Cd4ZnS5 (space group R3m), gap: HSE06, wavelength: 589, thickness: 500
functional: r²SCAN with independent particles and HSE06's gap, at 589 nm
refractive index at 589 nm, if that lies below the direct gap: 2.48
birefringence at 589 nm, if that lies below the direct gap: 0.004

MgMo2O4 (space group Fd-3m), gap: HSE06, wavelength: 589, thickness: 500
functional: r²SCAN+U with independent particles and HSE06's gap, at 589 nm
refractive index at 589 nm, if that lies below the direct gap: 2.30
birefringence at 589 nm, if that lies below the direct gap: 0.012

Ca8HgZnFe6Si16O48 (space group C2), gap: HSE06, wavelength: 589, thickness: 500
functional: r²SCAN+U with independent particles and HSE06's gap, at 589 nm
refractive index at 589 nm, if that lies below the direct gap: 1.77
birefringence at 589 nm, if that lies below the direct gap: 0.030

ZrP2O7 (space group Pnnm), gap: HSE06, wavelength: 589, thickness: 500
functional: r²SCAN with independent particles and HSE06's gap, at 589 nm
refractive index at 589 nm, if that lies below the direct gap: 1.61
birefringence at 589 nm, if that lies below the direct gap: 0.023

Mg3NF3 (space group Pm-3m), gap: HSE06, wavelength: 589, thickness: 500
functional: r²SCAN with independent particles and HSE06's gap, at 589 nm
refractive index at 589 nm, if that lies below the direct gap: 1.61
birefringence at 589 nm, if that lies below the direct gap: 0.000

TlBC4N4 (space group I41/a), gap: G0W0, wavelength: 589, thickness: 500
functional: r²SCAN+rVV10 with independent particles and G0W0's gap, at 589 nm
refractive index at 589 nm, if that lies below the direct gap: 1.66
birefringence at 589 nm, if that lies below the direct gap: 0.021

Cs4MnF6 (space group R-3c), gap: HSE06, wavelength: 589, thickness: 500
functional: r²SCAN+U with independent particles and HSE06's gap, at 589 nm
refractive index at 589 nm, if that lies below the direct gap: 1.54
birefringence at 589 nm, if that lies below the direct gap: 0.000

In2SiS3 (space group P-1), gap: G0W0, wavelength: 589, thickness: 500
functional: r²SCAN with independent particles and G0W0's gap, at 589 nm
refractive index at 589 nm, if that lies below the direct gap: 3.01
birefringence at 589 nm, if that lies below the direct gap: 0.300

Sr6N3Cl2F (space group P-3m1), gap: HSE06, wavelength: 589, thickness: 500
functional: r²SCAN with independent particles and HSE06's gap, at 589 nm
refractive index at 589 nm, if that lies below the direct gap: 2.16
birefringence at 589 nm, if that lies below the direct gap: 0.003

KBiO2 (space group C2/c), gap: HSE06, wavelength: 589, thickness: 500
functional: r²SCAN with independent particles and HSE06's gap, at 589 nm
refractive index at 589 nm, if that lies below the direct gap: 2.06
birefringence at 589 nm, if that lies below the direct gap: 0.193